Crystal	Symmetry	System	Method	Remark	Result
molybdenum niobium aluminum carbide Mo₃Nb₃Al₂C₄	P3̄m1, #164	-	PBE	-	DOS within ~0.4 eV of E_F 0.501 states/eV per atom
Fe-Mo compound Fe₂Mo	P6₃/mmc, #194	+1% uniaxial strain along [11-20]	PBE	doubtful	DOS within ~0.4 eV of E_F 1.169 states/eV per atom; degree of spin polarisation around E_F 10.65 %; maximum spin magnetic moment on a single atom 1.396 Bohr magnetons; E_strain 1.344 meV atom⁻¹; uniaxial stress σ (positive in tension) 3.592 GPa